First-principles data

Q: What does DFT (r2SCAN) give for Ba$_3$RhSe$_5$ (C2/m)?
A: The density is 5.47 g/cm³, the energy above competing phases is 76 meV/atom, the cohesive energy is 4.38 eV/atom and the states at Fermi level is 0.28 per eV per atom.

Q: What does DFT (r2SCAN) give for FeHgSn2 (P1)?
A: The density is 7.46 g/cm³, the energy above competing phases is 51 meV/atom and the cohesive energy is 2.86 eV/atom.

Q: What does r2SCAN+rVV10 give for NaAlO2 (Pna21)?
A: The density is 2.80 g/cm³, the energy above competing phases is -95 meV/atom and the cohesive energy is 5.49 eV/atom.
Experimentally, it has a density of 2.74 g/cm³ (β).

Task: estimate the DFT (r2SCAN) result for NiO$_5$SiTi (Pnma).
Answer: density 4.05 g/cm³, energy above competing phases -3 meV/atom and cohesive energy 6.21 eV/atom

Q: What does DFT (r2SCAN) give for Ba5NiO2 (I4/mmm)?
A: The density is 4.08 g/cm³, the energy above competing phases is 161 meV/atom, the cohesive energy is 3.80 eV/atom and the states at Fermi level is 0.26 per eV per atom.

Q: What does DFT (r2SCAN) give for FeLi$_3$N$_2$ (Pmna)?
A: The density is 3.17 g/cm³ and the cohesive energy is 3.70 eV/atom.

Q: What does DFT (r2SCAN) give for Al$_2$BaO$_4$ (R$\bar{3}$)?
A: The density is 4.40 g/cm³ and the cohesive energy is 6.19 eV/atom.
In the lab, Al2BaO4 (P63) shows a density of 3.99 g/cm³.

Task: estimate the DFT (r2SCAN) result for Al$_4$GePt (I4$_1$/amd) (no spin).
Answer: density 5.84 g/cm³, cohesive energy 4.51 eV/atom and states at Fermi level 0.163 per eV per atom

Task: estimate the DFT (r2SCAN) result for GeNa$_2$Zn (P6$_3$/mmc).
Answer: density 3.56 g/cm³, energy above competing phases 6 meV/atom, cohesive energy 2.07 eV/atom and states at Fermi level 0.06 per eV per atom

Task: estimate the r2SCAN+rVV10 result for V2OI2 (I4/mmm).
Answer: density 5.29 g/cm³, energy above competing phases 179 meV/atom and cohesive energy 4.38 eV/atom

Task: estimate the r2SCAN+rVV10 result for AsAuC (P2/m).
Answer: density 9.61 g/cm³, energy above competing phases 44 meV/atom, cohesive energy 4.83 eV/atom and states at Fermi level 0.20 per eV per atom

Q: What does DFT (r2SCAN) give for Ca$_3$OS$_4$Ti (P$\bar{1}$)?
A: The density is 2.82 g/cm³, the energy above competing phases is 62 meV/atom and the cohesive energy is 5.23 eV/atom.

Q: What does r2SCAN+rVV10 give for VNi3P3 (Cmcm)?
A: The density is 6.23 g/cm³, the energy above competing phases is 70 meV/atom, the cohesive energy is 4.91 eV/atom and the states at Fermi level is 0.41 per eV per atom.

Q: What does r2SCAN+rVV10 give for O$_3$PdSr$_2$ (Immm)?
A: The density is 6.13 g/cm³, the energy above competing phases is -39 meV/atom and the cohesive energy is 5.15 eV/atom.
As measured, it has a density of 6.06 g/cm³ (X-ray density, X-ray powder diffraction).

Task: estimate the r2SCAN+rVV10 result for Bi$_5$LaMn$_2$Sn (P3m1).
Answer: density 8.81 g/cm³, energy above competing phases 63 meV/atom, cohesive energy 3.30 eV/atom and states at Fermi level 0.31 per eV per atom

Task: estimate the r2SCAN+rVV10 result for I-Cu$_2$S$_4$W (I$\bar{4}$2m).
Answer: density 4.96 g/cm³ and cohesive energy 4.66 eV/atom